First-principles data

| Crystal | Space group | Case | Method | Remark | Result | experimental value |
|---|---|---|---|---|---|---|
| Ca1 Hf1 Sb2 | R-3m | - | r2SCAN | - | calculated density 6.85 g/cm3; E_coh per atom 4.30 eV/atom; N(E_F) 0.176 per eV per atom | - |
| As1 Mg6 N2 Sb1 | Fm-3m | - | a search for surface states (r2SCAN+rVV10) | - | computed energy range of the band gap covered by surface states 0.39 eV; computed band gap narrowing due to occupied surface states 0.00 eV; computed energy depth to which empty surface states extend into the bandgap 0.39 eV | - |
| RbNaTlGaF6 | F-43m | - | r2SCAN | - | G 26 GPa; Young's modulus E 66 GPa | - |
| WO2Cl2 | Cc | - | r2SCAN+D4 | - | G 16 GPa; Young's modulus E 42 GPa | - |
| Ag2 Rb1 Se2 | I4/mmm | - | r2SCAN | - | atomic volume 26.3 Å³/atom | - |
| Ce5 Si4 | P6/mmm | - | r2SCAN | the magnetic order is undecided | max. atomic moment 1.10 Bohr magnetons; volume magnetization μ_0M 0.27 T; absolute value of the spin polarization at E_F 34 %; min(E_non-FM) − E_FM -1 meV per magnetic atom | - |
| MAB phase Mn2AlB2 | - | point defect Vac_{Al}^0 | r2SCAN | - | change in net magnetic moment per vacancy 0.00 Bohr magnetons | - |
| Ba8 Hf6 O21 | P1 | - | r2SCAN | - | magnetization M 0.00 Bohr magnetons per atom | - |
| MnFe3N4 | Pmc21 | (110) surface | r2SCAN | - | surface energy γ 1.52 J/m2 | - |
| MgSnO3 | P-31c | - | r2SCAN | - | bulk modulus B_0 144 GPa | - |
| B6 Nd1 | Pm-3m | - | PBEsol | - | calculated density 5.00 g/cm3; decomposition energy ΔE_d (compound minus competing phases) -53 meV atom⁻¹; N(E_F) 0.11 per eV per atom | density = 4.95 g/cm³ (cubic, theoretical density from lattice) |
| Al1 Ca1 O6 Sm1 Ti1 | Pc | - | r2SCAN | 4f moments left out | magnetization M 0.00 Bohr magnetons per atom | - |